We ran HSE06 + one-dimensional multiphonon theory on Ga on Si's site next to a vacancy of Si in diamond cubic Si [Fd-3m] (net spin 1 μB at charge 0 and 2 μB at charge -1) (remark: the spin is unsure; such values missed their lab check badly, and real capture can be far faster) and found that its direct multiphonon electron capture cross-section at 300 K, charge state 0 is 3.6e-16 cm², its direct multiphonon electron capture cross-section at 150 K, charge state 0 is 7.8e-17 cm², its direct multiphonon electron capture cross-section at 450 K, charge state 0 is 5.7e-16 cm², its electron capture coefficient Cn at 300 K by direct multiphonon capture, initial charge state 0 is 7.4e-09 cm³/s and its thermal activation energy of σn near 300 K, electron capture at q = 0 is 0.04 eV.